First-principles data

compound & symmetry & system & functional & result \\
\hline
LaPtGe3 & I4mm & -1.5% uniaxial strain parallel to [001] & HSE12s & calculated Eg 0.00 eV \\
TiMnRhSn & F-43m & - & DFT (LDA) & formation enthalpy -0.49 eV atom⁻¹ \\
ZrPt2S3Se3 & P3m1 & - & r²SCAN+D3(BJ) & cell volume per atom 21.0 Å^3/atom \\
InPS2Se2 & P1 & - & DFT-r2SCAN & a-axis length 5.901 Å; cell parameter along the b axis 5.902 Å; unit cell dimension c 6.154 Å; density 3.773 g/cm³; average nearest-neighbor distance ⟨dNN⟩ 2.182 Å \\